alpha-quartz SiO2 (P3221), Ge on Si's site next to Zr on Si's site, net spin 0 μB at charge 0 and 1 μB at charge -1; HSE06 (remark: the same atoms are lower as another defect; the pair isn't bound at some charges; one vibration describes it poorly; from an extrapolated curve; such barriers missed their lab check, and real ones can be far lower); classical barrier to electron trapping by the defect in charge state 0, from configuration-coordinate curves 0.45 eV; Marcus barrier for conduction-band electron capture by the 0 charge state 0.35 eV; Marcus-theory energy barrier to hole capture, initial charge -1 1.19 eV
diamond cubic Si, C-C pair (C_Si–C_Si), net spin 0 μB at charge 0 and 1 μB at charge -1; r2SCAN (remark: the spin is unsure; may be a broken-symmetry spin state; the pair isn't bound at some charges; such barriers missed their lab check, and real ones can be far lower); classical barrier to electron trapping by the defect in charge state 0, from configuration-coordinate curves 1.28 eV; Marcus barrier for conduction-band electron capture by the 0 charge state 0.71 eV; Marcus-theory energy barrier to hole capture, initial charge -1 0.36 eV
ZB GaAs, substitutional Au on the Ga site, net spin 2 μB at charge 0 and 1 μB at charge -1; HSE06 (remark: the spin is unsure; from an extrapolated curve; such barriers missed their lab check, and real ones can be far lower); classical barrier to electron trapping by the defect in charge state 0, from configuration-coordinate curves 1.44 eV; classical barrier for hole capture at charge state -1 (configuration-coordinate diagram) 0.21 eV
wurtzite AlN (P63mc, #186), Zn-vacancy pair (Zn_Al–V_N), net spin 1 μB at charge -1 and 0 μB at charge -2; HISS (remark: such barriers missed their lab check, and real ones can be far lower); classical barrier to electron trapping by the defect in charge state -1, from configuration-coordinate curves 0.03 eV; Marcus barrier for conduction-band electron capture by the -1 charge state 0.03 eV
InGaZnO4 (P2/m), Hf on In's site next to a vacancy of Ga, with its cations ordered, on the In site with 6 O neighbours at a mean 2.19 Å, net spin 1 μB at charge -1 and 0 μB at charge -2; HISS (remark: from an extrapolated curve; such barriers missed their lab check, and real ones can be far lower); classical barrier for hole capture at charge state -2 (configuration-coordinate diagram) 0.13 eV
alpha-Al2O3, C-vacancy pair (C_Al–V_O), net spin 2 μB at charge -1 and 1 μB at charge -2; r2SCAN (remark: the same atoms are lower as another defect; it has rearranged away from the named sites; such barriers missed their lab check, and real ones can be far lower); classical barrier to electron trapping by the defect in charge state -1, from configuration-coordinate curves 0.33 eV; Marcus barrier for conduction-band electron capture by the -1 charge state 0.34 eV; Marcus-theory energy barrier to hole capture, initial charge -2 0.62 eV
baddeleyite-type HfO2, La-Cu pair (La_Hf–Cu_i), net spin 1 μB at charge +1 and 0 μB at charge 0; HISS (remark: one vibration describes it poorly; the host also self-traps holes; from an extrapolated curve; such barriers missed their lab check, and real ones can be far lower); classical barrier for hole capture at charge state 0 (configuration-coordinate diagram) 0.50 eV
wurtzite GaN (P63mc, #186), Al-vacancy pair (Al_Ga–V_Ga), net spin 1 μB at charge -2 and 0 μB at charge -3; r2SCAN (remark: such barriers missed their lab check, and real ones can be far lower); classical barrier to electron trapping by the defect in charge state -2, from configuration-coordinate curves 0.01 eV; Marcus barrier for conduction-band electron capture by the -2 charge state 0.03 eV; Marcus-theory energy barrier to hole capture, initial charge -3 1.03 eV
cassiterite (SnO2), substitutional Zn on the Sn site, net spin 2 μB at charge 0 and 1 μB at charge -1; r2SCAN (remark: the same atoms are lower as another defect; from an extrapolated curve; such barriers missed their lab check, and real ones can be far lower); classical barrier to electron trapping by the defect in charge state 0, from configuration-coordinate curves 1.01 eV; Marcus barrier for conduction-band electron capture by the 0 charge state 1.17 eV; classical barrier for hole capture at charge state -1 (configuration-coordinate diagram) 0.02 eV; Marcus-theory energy barrier to hole capture, initial charge -1 0.02 eV
3C-SiC (F-43m, #216), substitutional B on the Si site, net spin 1 μB at charge 0 and 0 μB at charge -1; DD-r2SCAN (remark: such barriers missed their lab check, and real ones can be far lower); classical barrier to electron trapping by the defect in charge state 0, from configuration-coordinate curves 0.21 eV
rutile TiO2 (P42/mnm), Mo on Ti's site, net spin 2 μB at charge 0 and 3 μB at charge -1, in a metastable form at charge 0; HSE06 (remark: the carrier changes its orbital on the way; depends on the cell's size; such barriers missed their lab check, and real ones can be far lower); classical barrier to electron trapping by the defect in charge state 0, from configuration-coordinate curves 0.00 eV; Marcus barrier for conduction-band electron capture by the 0 charge state 0.00 eV
monoclinic ZrO2 (P21/c, #14), substitutional Ir on the Zr site, net spin 1 μB at charge -2 and 0 μB at charge -3; HISS (remark: one charge is never the lowest (negative U); such barriers missed their lab check, and real ones can be far lower); classical barrier to electron trapping by the defect in charge state -2, from configuration-coordinate curves 0.02 eV; Marcus barrier for conduction-band electron capture by the -2 charge state 0.03 eV